{"formula": "otherwise H-covered Si(110)", "case": "reaction GeH3* + H* → GeH2* + H2(g) (elimination from an adsorbed fragment; the group's H leaves with the other site's H) at two bonded surface atoms (Si-GeH3 and Si-H), 1.25 nm² cell", "xc": "r²SCAN+rVV10", "remark": "the path's product lies well above the lowest", "zero-point correction to the reaction energy (to the separated products) [eV]": -0.16}